DFT results

formula  symmetry  functional  result
GaMg6O8  Fm-3m  DFT-r2SCAN  density of states within about 0.4 eV of the Fermi energy 0.530 states/eV per atom
Co7Cu  Imm2  EAM (force field)  volume 11.2 Å^3/atom